{"compound": "Ge3 Si1 Ti1 W1", "space_group": "Cm", "method": "LAK", "computed electronic band gap [eV]": 0.00}